crystal  method  remark  nickel-chlorine distance in the activated complex (bond being broken) [Å]  r(Cl···H) of the newly forming bond in the transition structure [Å]  abs(ν_imag) at the TS, rigid slab [cm-1]  Bader charge on the adsorbate in the transition state (net) [e]  change in forward activation energy on including zero-point energy [eV]
NiCl2* + H* → NiCl* + HCl* step on Ni/Si-terminated NiSi(010) in the b < a < c axis setting  rev-vdW-DF2  the surface itself rearranges  3.84  1.53  203  -1.08  -0.10